When a-SiBO$_x$N$_y$ (Si:B = 85:15, O:N = 65:35) is calculated with r²SCAN with HSE06's shift (remark: a learned potential made the glass), the calculated Tauc optical gap is 5.18 eV and the index of refraction (n) for 633 nm light is 1.672.
When Cu$_{0.31}$Zr$_{0.19}$Ir$_{0.18}$B$_{0.32}$ metallic glass is calculated with r²SCAN (remark: a learned potential made the glass), the volumetric mass density is 9.827 g/cm³, the CN_avg is 10.9, the average bond length d$_{avg}$ is 2.564 Å and the energy of formation from the elements is -0.274 eV/atom.
When a-Ge$_{0.3}$P$_{0.1}$Te$_{0.43}$Se$_{0.17}$ is calculated with r²SCAN+rVV10 (remark: a learned potential made the glass), the volumetric mass density is 4.977 g/cm³, the E is 23.1 GPa, the CN_avg is 2.70, the average bond length d$_{avg}$ is 2.548 Å and the energy of formation from the elements is 0.0145 eV/atom.
When a-As$_{0.4}$P$_{0.15}$S$_{0.45}$ is calculated with r²SCAN+rVV10 (remark: a learned potential made the glass), the volumetric mass density is 3.195 g/cm³, the E is 18.8 GPa, the CN_avg is 2.55, the average bond length d$_{avg}$ is 2.296 Å and the energy of formation from the elements is -0.0266 eV/atom.
When a-La$_{0.92}$Zr$_{0.08}$O$_{1.54}$ is calculated with r²SCAN+rVV10 (remark: a learned potential made the glass), the volumetric mass density is 6.126 g/cm³, the E is 82.6 GPa, the average cation coordination number is 6.23, the average bond length d$_{avg}$ is 2.424 Å and the energy of formation from the elements is -3.67 eV/atom.
When a-Ta$_{0.77}$Nb$_{0.23}$O$_{2.5}$ is calculated with r²SCAN (remark: a learned potential made the glass), the ε(0) is 20.4.
We ran r²SCAN with HSE06's shift on a-In$_{0.69}$Zn$_{0.22}$Sn$_{0.09}$O$_{1.43}$ (remark: a learned potential made the glass) and found that its index of refraction (n) for 633 nm light is 2.133.
We ran r²SCAN+rVV10 on amorphous Ti50Ta30Zr20 oxide (remark: a learned potential made the glass) and found that its volumetric mass density is 5.623 g/cm³, its E is 107 GPa, its average cation coordination number is 5.83, its average bond length d$_{avg}$ is 1.992 Å and its energy of formation from the elements is -3.27 eV/atom.
We ran a learned potential on amorphous As40Ga15S45 and found that its volumetric mass density is 3.577 g/cm³, its number density n is 39.27 atoms/nm³ and its ⟨CN⟩ is 2.783.
We ran r²SCAN with HSE06's shift on amorphous Si69Zr24B7 oxide (remark: a learned potential made the glass) and found that its calculated Tauc optical gap is 5.96 eV and its index of refraction (n) for 633 nm light is 1.599.
When a-Zn$_{0.58}$Si$_{0.3}$W$_{0.12}$O$_{1.54}$ is calculated with r²SCAN (remark: a learned potential made the glass), the ε(0) is 9.21.
We ran r²SCAN+rVV10 on a-C-Si-H-N (17 at.% Si, 15 at.% H and 5 at.% N, balance C, density 2.250 g/cm³) (remark: a learned potential made the glass) and found that its E is 180 GPa, its CN_avg is 3.39, its average bond length d$_{avg}$ is 1.645 Å, its energy of formation from the elements is 0.290 eV/atom and its mean normal stress (positive in compression) is 1.7 GPa.
When a-Ga$_{0.27}$Ge$_{0.18}$Se$_{0.55}$ is calculated with r²SCAN (remark: a learned potential made the glass), the ε(0) is 14.6.
When melt-quenched amorphous 26.7Al2O3-48.2SiO2-19.8MgO-5.3Y2O3 (mol%) is calculated with r²SCAN (remark: a learned potential made the glass), the form. energy is -3.062 eV/atom.
We ran r²SCAN with HSE06's shift on a-Ta$_{0.34}$Bi$_{0.25}$Ti$_{0.25}$Zr$_{0.16}$O$_{2.045}$ (remark: a learned potential made the glass) and found that its calculated Tauc optical gap is 4.03 eV and its index of refraction (n) for 633 nm light is 2.276.
We ran r²SCAN+rVV10 on a-Si$_{0.3}$Ga$_{0.25}$Zn$_{0.25}$W$_{0.2}$O$_{1.825}$ (remark: a learned potential made the glass) and found that its volumetric mass density is 4.542 g/cm³, its E is 60.3 GPa, its average cation coordination number is 4.37, its average bond length d$_{avg}$ is 1.824 Å and its energy of formation from the elements is -2.27 eV/atom.
When a-SiCaO$_x$N$_y$ (Si:Ca = 94:6, O:N = 50:50) is calculated with r²SCAN with HSE06's shift (remark: a learned potential made the glass), the calculated Tauc optical gap is 5.23 eV and the index of refraction (n) for 633 nm light is 1.763.
When amorphous Si40Ge21Te39 is calculated with r²SCAN+rVV10 (remark: a learned potential made the glass), the volumetric mass density is 4.404 g/cm³, the E is 39.6 GPa, the CN_avg is 3.22, the average bond length d$_{avg}$ is 2.504 Å and the energy of formation from the elements is 0.0972 eV/atom.
When a-Zn$_{0.52}$Ge$_{0.21}$W$_{0.2}$Si$_{0.07}$O$_{1.68}$ is calculated with r²SCAN+rVV10 (remark: a learned potential made the glass), the volumetric mass density is 5.371 g/cm³, the E is 68.5 GPa, the average cation coordination number is 4.45, the average bond length d$_{avg}$ is 1.886 Å and the energy of formation from the elements is -1.94 eV/atom.
When amorphous Ti50Ta25Zr25 oxide is calculated with r²SCAN (remark: a learned potential made the glass), the ε(0) is 23.3.
We ran a learned potential on amorphous Ge21.5Sb14S64.5 and found that its volumetric mass density is 2.999 g/cm³, its number density n is 33.86 atoms/nm³ and its ⟨CN⟩ is 2.589.
When a-Ge$_{0.3}$Te$_{0.39}$Se$_{0.05}$S$_{0.26}$ is calculated with r²SCAN with HSE06's shift (remark: a learned potential made the glass; this method failed a lab check: Tauc gap, between like materials), the calculated Tauc optical gap is 0.650 eV.
When a-Hf$_{0.57}$Al$_{0.43}$O$_{1.785}$ is calculated with r²SCAN+rVV10 (remark: a learned potential made the glass), the volumetric mass density is 7.380 g/cm³, the E is 155 GPa, the average cation coordination number is 5.75, the average bond length d$_{avg}$ is 2.003 Å and the energy of formation from the elements is -3.53 eV/atom.
We ran r²SCAN+rVV10 on amorphous La50Nb37Ta13 oxide (remark: a learned potential made the glass) and found that its volumetric mass density is 6.016 g/cm³, its E is 76.5 GPa, its average cation coordination number is 6.58, its average bond length d$_{avg}$ is 2.278 Å and its energy of formation from the elements is -3.38 eV/atom.
When a-SiMgTaAlO$_x$N$_y$ (Si:Mg:Ta:Al = 35:29:24:12, O:N = 60:40) is calculated with a learned potential, the volumetric mass density is 4.554 g/cm³, the number density n is 78.92 atoms/nm³ and the average cation coordination number is 4.563.
We ran r²SCAN on amorphous Y36Si35Al29 oxide (remark: a learned potential made the glass) and found that its form. energy is -3.305 eV/atom.
We ran r²SCAN+rVV10 on amorphous Si54K30Na16 oxide (remark: a learned potential made the glass) and found that its volumetric mass density is 2.384 g/cm³, its E is 40.3 GPa, its average cation coordination number is 4.92, its average bond length d$_{avg}$ is 2.231 Å and its energy of formation from the elements is -2.74 eV/atom.
We ran r²SCAN with HSE06's shift on melt-quenched amorphous 64ZnO-20SnO2-16SiO2 (mol%) (remark: a learned potential made the glass) and found that its index of refraction (n) for 633 nm light is 1.925.
When a-Ag$_{0.1}$Ge$_{0.13}$Sb$_{0.21}$Se$_{0.56}$ is calculated with r²SCAN (remark: a learned potential made the glass), the ε(0) is 18.6.
When amorphous Ge35S38Te27 is calculated with r²SCAN (remark: a learned potential made the glass), the ε(0) is 12.4.
When amorphous Si78Al22 oxide is calculated with r²SCAN with HSE06's shift (remark: a learned potential made the glass), the calculated Tauc optical gap is 6.90 eV and the index of refraction (n) for 633 nm light is 1.499.
We ran HSE on amorphous As22Ga15Ge9S54 (remark: a learned potential made the glass) and found that its calculated bandgap without tail states is 2.56 eV.